KBaNiO3 [P21/m] by r2SCAN+U → atomic volume 18 Å^3/atom
HgCdTe$_{2}$ [Pbam] by HSE06 → calculated bandgap 1.1 eV
Na2Ti3Br8 [R3m] by r2SCAN+rVV10 → ΔH$_{f}$ -1.5 eV/atom
LiCoGe [P6$_{3}$/mmc] by r2SCAN → magnetic moment per atom 0.0 μ_B/atom